First-principles data

Compound	Case	Functional	N_p↑ − N_p↓ in the atom's PAW sphere [electrons]
alpha-quartz SiO2	magnesium–carbon complex (Mg_Si–C_O), charge -1, spin 1/2, about C1 symmetry, nucleus: O with 2 Si at 1.60 to 1.65 Å, 2.83 Å from the atom with the most spin	HSE06	0.004